Calculated properties

With rev-vdW-DF2, we obtain for NbCl5* → NbCl4* + Cl* on the Si-terminated NbSi2(10-12) surface (remark: the surface itself rearranges; it probably has a faster way to split) a length of the breaking Nb-Cl bond in the transition state of 3.46 Å, a magnitude of the TS imaginary frequency with the slab atoms held fixed of 16 cm-1, a net charge on the adsorbate at the saddle point (Bader partitioning) of -1.45 e and a ZPE correction to the forward barrier of -0.02 eV.